Simulation summary

According to sX-LDA, rhombohedral Rb2AuCl (space group R3m) has a calculated band-gap energy of 2.28 eV.
At the DFT (PBEsol) level, SrWS4 (space group I41/a) shows an E_form of -0.97 eV atom⁻¹.
At the r2SCAN meta-GGA level, Ga3BNSb3 (space group Amm2) (remark: without LO-TO splitting) shows a highest Γ-point phonon frequency of 620 1/cm.
According to AM05+SOC, hexagonal BaPdTe (space group P-6m2) has an atomic volume of 28.4 A^3/atom.